First-principles data

Formula	Case	Functional	Remark	Charge transition level above the a-InGaZn₄O₇ VBM for +3 → +4, at the fixed geometry of the initial charge state [eV]	Relaxation energy after the vertical transition from charge +3 to +4 [eV]	ΔQ (+4/+3) [amu^½ Å]
N_i near the a-HfO₂/a-InGaZn₄O₇ interface	0.6 Å into the amorphous HfO2 from interface 2, bonded to 3 O at charge +5, bonded to 1 Hf + 1 In + 1 O + 1 Zn at charge -1	HSE06	one site in one model; includes a wider rearrangement of the stack; not converged with the cell's size; its depth differs with its charge; this method missed its lab check; includes rebonding	0.17	1.29	8.0